crystal	symmetry	functional	static k value	experimental value
Al2O3 (aluminum oxide)	Cm	r2SCAN	7.5	Al2O3 (alumina): static permittivity 9.9 (ceramic)
CsLu4Ga3Sn2O15	P3	r2SCANh	9.8	-